Indium on the silicon sublattice at the Si-core 90° Shockley partial dislocation in silicon carbide (F4̄3m) (Burgers vector 1/6⟨112⟩, line along ⟨110⟩, glide plane (111), core structure: glide set, with the double-period reconstruction, one defect per 12.3 Å of line) was studied in r2SCAN (remark: this method missed its lab check in Si), where its binding energy to the dislocation (positive if they attract, Fermi level 0.52 eV above the valence band) equals 1.78 eV and its binding energy to the dislocation (positive if they attract, Fermi level 1.72 eV above the valence band) equals 1.21 eV.

Within HSE06 on r2SCAN geometries, Ni_i at the core of the undissociated screw dislocation in silicon (Fd3̄m) (Burgers vector 1/2⟨110⟩, line along ⟨110⟩, core structure: glide set, reconstructed with a double period, one defect per 15.4 Å of line) (remark: the same calculation in r2SCAN missed its lab check) is found to have a binding energy to the dislocation (positive if they attract, Fermi level 0.22 eV above the valence band) of 0.62 eV and a binding energy to the dislocation (positive if they attract, Fermi level 0.95 eV above the valence band) of 0.62 eV.

Sn on Ga's site at the As core of the Frank partial of vacancy type in GaAs (F-43m) (Burgers vector 1/3⟨111⟩, line along ⟨110⟩, fault plane (111), lowest core structure found, one defect per 16.0 Å of line) was studied in dielectric-dependent r2SCAN hybrid on r2SCAN geometries (remark: the same calculation in r2SCAN missed its lab check in Si; includes the potential of a charged line, which depends on the cell), where its binding energy to the dislocation (positive if they attract, charge +1) equals 0.41 eV.